vertical LaOCl/ZrS₂ heterostructure of monolayers by r²SCAN+rVV10 with HSE06 band edges (remark: this method failed a lab check: barrier for holes) → VBM of ZrS₂ relative to LaOCl 1.05 eV
P2₁ HfZrO₄(102) [ferroelectric hafnia (210)] with a P6₃/mmc AlTi₄N₃(0001) overlayer by r²SCAN+rVV10 (remark: this method failed a lab check: work of separation) → ideal work of separation (W_sep) 2.17 J/m²
Fd3̄m MgIn₂S₄(100) with a Pm3̄m Cu₃Au(100) overlayer by r²SCAN+rVV10 → minimum interfacial distance 2.25 Å, interface dipole potential step ΔV -0.566 eV
P6₃/mmc MoTe₂(0001) with an I4/mmm La₂BiO₂(101) overlayer by r²SCAN+rVV10 → minimum interfacial distance 3.21 Å, interface dipole potential step ΔV -2.42 eV
Fm3̄m Ag(100) contact to P4̄m2 HgCdTe₂(001) [zincblende (100)] by r²SCAN+rVV10 with HSE06 band edges (remark: this method failed a lab check: a barrier's change between two metals on one substrate) → E_c − E_F at the interface -0.139 eV, E_F − E_v at the interface 0.571 eV
Fd3̄m Lu₂Ti₂O₇(110) with a P4̄m2 AlInAs₂(100) [zincblende (110)] overlayer by r²SCAN+rVV10 → ideal work of separation (W_sep) 0.643 J/m², minimum interfacial distance 1.74 Å, interface dipole potential step ΔV 0.268 eV
InP₁₋ₓSbₓ (x = 0.0625)/InₓAl₁₋ₓAs (x = 0.6875) on In₀.₇₅Al₀.₂₅As(001) by HSE06 + spin-orbit coupling → CBM of In₀.₆₈₇₅Al₀.₃₁₂₅As relative to InP₀.₉₃₇₅Sb₀.₀₆₂₅ 0.00555 eV, VBM of InP₀.₉₃₇₅Sb₀.₀₆₂₅ relative to In₀.₆₈₇₅Al₀.₃₁₂₅As -0.104 eV, calculated band gap E_g of InP₀.₉₃₇₅Sb₀.₀₆₂₅ 1.04 eV, calculated band gap E_g of In₀.₆₈₇₅Al₀.₃₁₂₅As 0.938 eV
I4/mcm TiSb₂(101) contact to Pna2₁ MgGeN₂(010) by r²SCAN+rVV10 with HSE06 band edges (remark: this method failed a lab check: a barrier's change between two metals on one substrate) → E_c − E_F at the interface 1.86 eV, E_F − E_v at the interface 2.31 eV
AlTaO4 in Pbcn by an optimally tuned hybrid (PBE-based) → tuned short-range Hartree–Fock exchange fraction 27.1 %, spread of the WF selected for tuning 1.00 Å²
Fm3̄m TaC(100) with a P6₃/mmc Nb₂GaC(0001) overlayer, lattice match 2 by r²SCAN+rVV10 → ideal work of separation (W_sep) 3.89 J/m², minimum interfacial distance 2.22 Å, work function difference (Nb₂GaC minus TaC) 1.10 eV
I4̄2d MgGeAs₂(100) with a P6₃/mmc Ti₃SiC₂(0001) overlayer by r²SCAN+rVV10 (remark: this method failed a lab check: work of separation) → ideal work of separation (W_sep) 3.54 J/m²
Cmcm YSi(111) contact to P4₂/mnm ZnF₂(110) by r²SCAN+rVV10 with HSE06 band edges (remark: this method failed a lab check: a barrier's change between two metals on one substrate) → E_c − E_F at the interface 0.306 eV, E_F − E_v at the interface 5.85 eV